First-principles data

Compound & Space group & Case & Method & Remark & Result \\
\hline
α-krypton difluoride & - & at 1 GPa & HSE06+BSE & - & binding energy of the lowest direct exciton 4.513 eV; energy of the lowest bright exciton 4.537 eV \\
C2H2N2O & Pnma, orthorhombic & at 4 GPa & G0W0+BSE & - & binding energy of the lowest direct exciton 2.631 eV; energy of the lowest bright exciton 6.102 eV; refractive index at 589 nm with excitons 1.692 \\
zircon-type scandium vanadate & - & - & HSE06+BSE & - & binding energy of the lowest direct exciton 0.763 eV; reflectance at 589 nm 14.73 %; refractive index at 589 nm 2.245 \\
LuBiK2F8 & P4/mmm & - & HSE06+BSE & doubtful & binding energy of the lowest direct exciton 2.133 eV; energy of the lowest bright exciton 4.916 eV; refractive index at 589 nm with excitons 1.685 \\
cadmium lead fluoride (CdPbF6) & R-3, rhombohedral & at 6 GPa & G0W0+BSE & - & binding energy of the lowest direct exciton 1.136 eV; refractive index at 589 nm with excitons 1.661 \\
AgH2PO4 & Fdd2, orthorhombic & - & HSE06+BSE & - & binding energy of the lowest direct exciton 1.950 eV; refractive index at 589 nm with excitons 1.709 \\
PbH4 & C2/c & - & G0W0+BSE & - & binding energy of the lowest direct exciton 0.705 eV; energy of the lowest bright exciton 6.148 eV; refractive index at 589 nm with excitons 1.771 \\
Si2H2Cl4 & P2_1/c, monoclinic & at 4 GPa & HSE06+BSE & - & binding energy of the lowest direct exciton 1.321 eV; energy of the lowest bright exciton 4.423 eV; refractive index at 589 nm with excitons 1.966 \\
C10H10O4Se2 & P-1, triclinic & on the lattice of C10H10O4S2 & HSE06+BSE & - & binding energy of the lowest direct exciton 1.099 eV; energy of the lowest bright exciton 2.834 eV; refractive index at 589 nm with excitons 2.036 \\
GdVO4 (gadolinium vanadate) & I4_1/amd, tetragonal & - & HSE06+BSE & doubtful & binding energy of the lowest direct exciton 1.351 eV; refractive index at 589 nm with excitons 2.149 \\
lanthanum yttrium tantalum oxide (LaYTa2O8) & P2, monoclinic & - & HSE06+BSE & doubtful & binding energy of the lowest direct exciton 0.980 eV; refractive index at 589 nm with excitons 2.176 \\
RbSeO4 & P-1, triclinic & - & HSE06+BSE & - & binding energy of the lowest direct exciton 3.212 eV; energy of the lowest bright exciton 4.110 eV \\
C5H8F4N2O & C2/c & at 1.5 GPa & HSE06+BSE & - & binding energy of the lowest direct exciton 2.979 eV; energy of the lowest bright exciton 3.475 eV; refractive index at 589 nm with excitons 1.652 \\
C2H12B2N2 & P2_1/c, monoclinic & - & HSE06+BSE & - & binding energy of the lowest direct exciton 1.388 eV; energy of the lowest bright exciton 6.429 eV; refractive index at 589 nm with excitons 1.744 \\
strontium lanthanum fluoride (SrLaF5) & P4/mmm, tetragonal & - & G0W0+BSE & doubtful & binding energy of the lowest direct exciton 1.571 eV; energy of the lowest bright exciton 7.046 eV; refractive index at 589 nm with excitons 1.633 \\
AgBC4N4 & P-43m & - & HSE06+BSE & - & binding energy of the lowest direct exciton 1.853 eV; energy of the lowest bright exciton 4.406 eV; refractive index at 589 nm with excitons 1.666 \\